DFT results

Q: What does r²SCAN+rVV10 give for the Si→C substitution at the coincident-site-lattice interface of C54 TiSi₂(001) and two-layer graphene (most stable site, one solute atom per 0.59 nm², matched at 1:4 surface cells, rotated by 0.1°, graphene strained by -2.8% and -3.4%, with a the shortest axis and c the longest) (remark: an idealized interface, with no sites tried inside the graphene)?
A: The shortest C-Si distance from the solute is 1.86 Å, the shortest C-Ti distance from the solute is 2.05 Å, the Bader charge on the C solute atom is -1.96 e and the V_Vor(C solute) is 15.2 Å³.